| Compound | Symmetry | Case | Theory | Remark | Result |
|---|---|---|---|---|---|
| Ta₂Si | I4/mcm | Ag incorporated on the Ta sublattice, on 1 of 16 sublattice sites | DFT-PBEsol | - | substitutional energy 2.05 eV |
| MgZn₃O₄ | I4/mmm | neutral missing O atom (next to 2 Mg and 4 Zn), 40-atom simulation cell, with respect to the elemental phases | TM | doubtful: it includes the strain energy of another functional's geometry | formation energy 4.89 eV |